Calculated properties

When the (100) face of ZnIn2SnP4 (I-4) is calculated with r²SCAN+rVV10, the specific surface energy is 1.03 J m⁻².
We ran r2SCAN on the (001) face of YInS3 (P21/m) and found that its specific surface energy is 0.07 J m⁻².
We ran r2SCAN on the (001) face of UAl2Ge (P4/mmm) and found that its specific surface energy is 1.17 J m⁻².
When the (111) surface of SrSn3Se4 (Pm) is calculated with r2SCAN, the specific surface energy is 0.29 J m⁻².